Simulation summary

According to DFT-r2SCAN, Zr4CSb2P in P-3m1 (remark: metallic, and in good metals electrons carry most of the heat) has an electron thermal conductivity ke at 300 K (WF law) of 12 W/mK, a B/G ratio of 2.36, a longitudinal speed of sound of 5.46 km/s, a transverse elastic wave velocity vt of 2.84 km/s, a mean sound speed of 3.18 km/s, a ΘD of 351 K and a κ_min of 0.85 W/mK.

According to DFT-r2SCAN, Rh2ZrGa in I4/mmm (remark: metallic, and in good metals electrons carry most of the heat) has an electron thermal conductivity ke at 300 K (WF law) of 40 W/mK, a B/G ratio of 2.62, a longitudinal speed of sound of 5.51 km/s, a transverse elastic wave velocity vt of 2.77 km/s, a mean sound speed of 3.11 km/s, a ΘD of 371 K and a κ_min of 0.99 W/mK.

At the DFT-r2SCAN level, HfTiNbPd in P4mm (remark: metallic, and in good metals electrons carry most of the heat) shows an electron thermal conductivity ke at 300 K (WF law) of 28 W/mK, a B/G ratio of 2.99, a longitudinal speed of sound of 4.64 km/s, a transverse elastic wave velocity vt of 2.23 km/s, a mean sound speed of 2.51 km/s, a ΘD of 287 K and a κ_min of 0.75 W/mK.

According to DFT-r2SCAN, Mg2Cu3Zn in R-3m (remark: metallic, and in good metals electrons carry most of the heat) has an electron thermal conductivity ke at 300 K (WF law) of 150 W/mK, a B/G ratio of 2.21, a longitudinal speed of sound of 5.19 km/s, a transverse elastic wave velocity vt of 2.76 km/s, a mean sound speed of 3.08 km/s, a ΘD of 377 K and a κ_min of 1.0 W/mK.

According to DFT-r2SCAN, shandite-type Rh3Pb2Se2 (remark: metallic, and in good metals electrons carry most of the heat) has an electron thermal conductivity ke at 300 K (WF law) of 8.5 W/mK, a B/G ratio of 2.08, a longitudinal speed of sound of 3.75 km/s, a transverse elastic wave velocity vt of 2.03 km/s, a mean sound speed of 2.26 km/s, a ΘD of 248 K and a κ_min of 0.59 W/mK.

According to DFT-r2SCAN, TaCr2 in Fd-3m (remark: metallic, and in good metals electrons carry most of the heat) has an electron thermal conductivity ke at 300 K (WF law) of 19 W/mK, a B/G ratio of 3.11, a longitudinal speed of sound of 5.67 km/s, a transverse elastic wave velocity vt of 2.69 km/s, a mean sound speed of 3.03 km/s, a ΘD of 377 K and a κ_min of 1.1 W/mK.

At the DFT-r2SCAN level, Ta5Ru3 in Cmmm (remark: metallic, and in good metals electrons carry most of the heat) shows an electronic thermal conductivity at 300 K from the Wiedemann–Franz law (PBEsol) of 25 W/mK, a B/G ratio of 2.41, a longitudinal speed of sound of 5.06 km/s, a transverse elastic wave velocity vt of 2.61 km/s, a mean sound speed of 2.93 km/s, a ΘD of 345 K and a κ_min of 0.90 W/mK.

At the DFT-r2SCAN level, 3R-calcium disilicide (remark: metallic, and in good metals electrons carry most of the heat) shows an electron thermal conductivity ke at 300 K (WF law) of 17 W/mK, a B/G ratio of 1.31, a longitudinal speed of sound of 7.53 km/s, a transverse elastic wave velocity vt of 4.63 km/s, a mean sound speed of 5.11 km/s, a ΘD of 539 K and a κ_min of 1.2 W/mK.

At the DFT-r2SCAN level, Sc3RuPd2 in P4/mmm (remark: metallic, and in good metals electrons carry most of the heat) shows an electron thermal conductivity ke at 300 K (WF law) of 76 W/mK, a B/G ratio of 3.00, a longitudinal speed of sound of 5.10 km/s, a transverse elastic wave velocity vt of 2.45 km/s, a mean sound speed of 2.75 km/s, a ΘD of 317 K and a κ_min of 0.83 W/mK.

At the DFT-r2SCAN level, A15 Zr3Au in Pm-3n (remark: metallic, and in good metals electrons carry most of the heat) shows an electron thermal conductivity ke at 300 K (WF law) of 14 W/mK, a B/G ratio of 2.24, a longitudinal speed of sound of 4.61 km/s, a transverse elastic wave velocity vt of 2.44 km/s, a mean sound speed of 2.72 km/s, a ΘD of 295 K and a κ_min of 0.70 W/mK.

At the DFT-r2SCAN level, ScZr2N2 in Immm (remark: metallic, and in good metals electrons carry most of the heat) shows an electron thermal conductivity ke at 300 K (WF law) of 18 W/mK, a B/G ratio of 1.65, a longitudinal speed of sound of 7.10 km/s, a transverse elastic wave velocity vt of 4.11 km/s, a mean sound speed of 4.56 km/s, a ΘD of 557 K and a κ_min of 1.4 W/mK.

According to r2SCAN+rVV10, In5Bi3 in I4/mcm (remark: metallic, and in good metals electrons carry most of the heat) has an electronic contribution to the thermal conductivity (WF law, PBEsol with SOC, 300 K) of 4.5 W/mK, a B/G ratio of 6.17, a longitudinal speed of sound of 2.56 km/s, a transverse elastic wave velocity vt of 0.94 km/s, a mean sound speed of 1.06 km/s, a ΘD of 104 K and a κ_min of 0.27 W/mK.

According to DFT-r2SCAN, ZrAl3-type Pd3In (remark: metallic, and in good metals electrons carry most of the heat) has an electron thermal conductivity ke at 300 K (WF law) of 85 W/mK, a B/G ratio of 3.01, a longitudinal speed of sound of 4.54 km/s, a transverse elastic wave velocity vt of 2.18 km/s, a mean sound speed of 2.45 km/s, a ΘD of 290 K and a κ_min of 0.78 W/mK.

According to DFT-r2SCAN, TiWCu in P4/nmm (remark: metallic, and in good metals electrons carry most of the heat) has an electron thermal conductivity ke at 300 K (WF law) of 52 W/mK, a B/G ratio of 2.15, a longitudinal speed of sound of 5.29 km/s, a transverse elastic wave velocity vt of 2.84 km/s, a mean sound speed of 3.17 km/s, a ΘD of 386 K and a κ_min of 1.0 W/mK.

At the DFT-r2SCAN level, Tm2Cu2In in P4/mbm (remark: metallic, and in good metals electrons carry most of the heat) shows an electron thermal conductivity ke at 300 K (WF law) of 19 W/mK, a B/G ratio of 2.12, a longitudinal speed of sound of 3.76 km/s, a transverse elastic wave velocity vt of 2.02 km/s, a mean sound speed of 2.26 km/s, a ΘD of 248 K and a κ_min of 0.59 W/mK.

At the DFT-r2SCAN level, HfZr2C3 in P-3m1 (remark: metallic, and in good metals electrons carry most of the heat) shows an electron thermal conductivity ke at 300 K (WF law) of 45 W/mK, a B/G ratio of 1.32, a longitudinal speed of sound of 7.45 km/s, a transverse elastic wave velocity vt of 4.58 km/s, a mean sound speed of 5.05 km/s, a ΘD of 642 K and a κ_min of 1.7 W/mK.

At the DFT-r2SCAN level, Zr3RhGa5 in P-62m (remark: metallic, and in good metals electrons carry most of the heat) shows an electron thermal conductivity ke at 300 K (WF law) of 15 W/mK, a B/G ratio of 1.73, a longitudinal speed of sound of 5.57 km/s, a transverse elastic wave velocity vt of 3.18 km/s, a mean sound speed of 3.54 km/s, a ΘD of 408 K and a κ_min of 1.0 W/mK.

At the DFT-r2SCAN level, ScIn2 in Cmmm (remark: metallic, and in good metals electrons carry most of the heat) shows an electron thermal conductivity ke at 300 K (WF law) of 39 W/mK, a B/G ratio of 1.68, a longitudinal speed of sound of 4.27 km/s, a transverse elastic wave velocity vt of 2.46 km/s, a mean sound speed of 2.73 km/s, a ΘD of 288 K and a κ_min of 0.64 W/mK.

At the DFT-r2SCAN level, cubic Laves phase LaIr2 (remark: metallic, and in good metals electrons carry most of the heat) shows an electron thermal conductivity ke at 300 K (WF law) of 14 W/mK, a B/G ratio of 2.74, a longitudinal speed of sound of 4.27 km/s, a transverse elastic wave velocity vt of 2.12 km/s, a mean sound speed of 2.38 km/s, a ΘD of 265 K and a κ_min of 0.66 W/mK.

According to DFT-r2SCAN, LaTiPt2Al in I-4m2 (remark: metallic, and in good metals electrons carry most of the heat) has an electron thermal conductivity ke at 300 K (WF law) of 9.4 W/mK, a B/G ratio of 4.56, a longitudinal speed of sound of 4.08 km/s, a transverse elastic wave velocity vt of 1.68 km/s, a mean sound speed of 1.90 km/s, a ΘD of 208 K and a κ_min of 0.56 W/mK.

According to DFT-r2SCAN, SrMgPdGe2 in I-4m2 (remark: metallic, and in good metals electrons carry most of the heat) has an electron thermal conductivity ke at 300 K (WF law) of 43 W/mK, a B/G ratio of 1.62, a longitudinal speed of sound of 4.76 km/s, a transverse elastic wave velocity vt of 2.77 km/s, a mean sound speed of 3.08 km/s, a ΘD of 333 K and a κ_min of 0.76 W/mK.

At the DFT-r2SCAN level, Y3Mg3PdGe2 in P-62m (remark: metallic, and in good metals electrons carry most of the heat) shows an electron thermal conductivity ke at 300 K (WF law) of 17 W/mK, a B/G ratio of 1.44, a longitudinal speed of sound of 5.40 km/s, a transverse elastic wave velocity vt of 3.24 km/s, a mean sound speed of 3.59 km/s, a ΘD of 383 K and a κ_min of 0.85 W/mK.

At the DFT-r2SCAN level, ScCuZnAl in F-43m (remark: metallic, and in good metals electrons carry most of the heat) shows an electron thermal conductivity ke at 300 K (WF law) of 74 W/mK, a B/G ratio of 1.92, a longitudinal speed of sound of 5.77 km/s, a transverse elastic wave velocity vt of 3.20 km/s, a mean sound speed of 3.56 km/s, a ΘD of 428 K and a κ_min of 1.1 W/mK.

At the DFT-r2SCAN level, CaCu2Al3 in P6/mmm (remark: metallic, and in good metals electrons carry most of the heat) shows an electron thermal conductivity ke at 300 K (WF law) of 84 W/mK, a B/G ratio of 1.30, a longitudinal speed of sound of 6.67 km/s, a transverse elastic wave velocity vt of 4.11 km/s, a mean sound speed of 4.53 km/s, a ΘD of 525 K and a κ_min of 1.3 W/mK.

According to DFT-r2SCAN, L12 Pd3Pt in Pm-3m (remark: metallic, and in good metals electrons carry most of the heat) has an electron thermal conductivity ke at 300 K (WF law) of 68 W/mK, a B/G ratio of 3.32, a longitudinal speed of sound of 4.47 km/s, a transverse elastic wave velocity vt of 2.07 km/s, a mean sound speed of 2.34 km/s, a ΘD of 282 K and a κ_min of 0.79 W/mK.

At the r2SCAN+rVV10 level, BaSrZnGa in R3m (remark: metallic, and in good metals electrons carry most of the heat) shows a Wiedemann–Franz estimate of the electron thermal conductivity in r2SCAN at 300 K of 6.6 W/mK, a B/G ratio of 1.75, a longitudinal speed of sound of 2.77 km/s, a transverse elastic wave velocity vt of 1.58 km/s, a mean sound speed of 1.76 km/s, a ΘD of 158 K and a κ_min of 0.30 W/mK.

At the DFT-r2SCAN level, Nb3Rh2Pt in P4/mmm (remark: metallic, and in good metals electrons carry most of the heat) shows an electronic thermal conductivity at 300 K from the Wiedemann–Franz law (PBEsol) of 41 W/mK, a B/G ratio of 2.67, a longitudinal speed of sound of 5.51 km/s, a transverse elastic wave velocity vt of 2.76 km/s, a mean sound speed of 3.09 km/s, a ΘD of 367 K and a κ_min of 0.97 W/mK.

According to DFT-r2SCAN, Pd2TaIn in P4/mmm (remark: metallic, and in good metals electrons carry most of the heat) has an electronic thermal conductivity at 300 K from the Wiedemann–Franz law (PBEsol) of 38 W/mK, a B/G ratio of 3.05, a longitudinal speed of sound of 4.37 km/s, a transverse elastic wave velocity vt of 2.09 km/s, a mean sound speed of 2.35 km/s, a ΘD of 273 K and a κ_min of 0.73 W/mK.

According to DFT-r2SCAN, MoPt in P4/mmm (remark: metallic, and in good metals electrons carry most of the heat) has an electronic thermal conductivity at 300 K from the Wiedemann–Franz law (PBEsol) of 32 W/mK, a B/G ratio of 1.78, a longitudinal speed of sound of 5.59 km/s, a transverse elastic wave velocity vt of 3.17 km/s, a mean sound speed of 3.52 km/s, a ΘD of 424 K and a κ_min of 1.1 W/mK.

According to DFT-r2SCAN, GdZnSn2 in P4/nmm (remark: metallic, and in good metals electrons carry most of the heat) has an electronic thermal conductivity at 300 K from the Wiedemann–Franz law (PBEsol) of 23 W/mK, a B/G ratio of 1.71, a longitudinal speed of sound of 3.78 km/s, a transverse elastic wave velocity vt of 2.17 km/s, a mean sound speed of 2.41 km/s, a ΘD of 250 K and a κ_min of 0.55 W/mK.

At the DFT-r2SCAN level, ZrPd2Si2 in I4/mmm (remark: metallic, and in good metals electrons carry most of the heat) shows an electron thermal conductivity ke at 300 K (WF law) of 35 W/mK, a B/G ratio of 2.75, a longitudinal speed of sound of 5.82 km/s, a transverse elastic wave velocity vt of 2.88 km/s, a mean sound speed of 3.23 km/s, a ΘD of 383 K and a κ_min of 1.0 W/mK.

At the DFT-r2SCAN level, ScAlSn in Cmcm (remark: metallic, and in good metals electrons carry most of the heat) shows an electron thermal conductivity ke at 300 K (WF law) of 28 W/mK, a B/G ratio of 2.22, a longitudinal speed of sound of 4.95 km/s, a transverse elastic wave velocity vt of 2.62 km/s, a mean sound speed of 2.93 km/s, a ΘD of 316 K and a κ_min of 0.74 W/mK.